First-principles data

PbTiAlSnO6 in Pm / DFT (r2SCAN) (remark: doubtful: the cell and its end members may not have kept one structure) / PbTi2SnO6–PbAl2SnO6 mixing energy (Amm2 endmembers as reference): 73.65 meV per atom